DFT results

| Formula | Space group | System | measured | Functional | Result |
|---|---|---|---|---|---|
| NiTi | I4/mmm | - | NiTi (CsCl type, Pm-3m): formation enthalpy = -15.9 kcal/mol (298 K) | SevenNet-l3i5 (machine-learned potential) | enthalpy of formation -0.40 eV/atom |
| Pd2AuSn | P4/mmm | - | - | HSE03 | electronic density of states near the Fermi level (within about 0.4 eV) 0.421 states/eV per atom |
| KAg3CdC6N6 | P312 | neutral N vacancy, 34-atom cell, from the pure elements | - | PBEsol | defect formation energy 5.58 eV |
| Hf2NbCN2 | I4mm | tantalum incorporated on the hafnium sublattice (next to 4 C and 2 N), substituted fraction x = 1/10 | - | PBEsol | electronic density of states near the Fermi level (within about 0.4 eV) 0.302 states/eV per atom |